| compound | case | method | Cl 3p component of the MO emptied upon vertical ionization [%] | rms radius of the hole orbital for vertical ionization [Å] |
|---|---|---|---|---|
| gaseous ZnFCl | name: chlorofluorozinc | ωB97M-V//ωB97X-D3(BJ) | 94 | 1.3 |
| gaseous GeCl4(NHMe2) | name: tetrachloro(dimethylamine)germanium | ωB97M-V//ωB97X-D3(BJ) | 99 | 1.9 |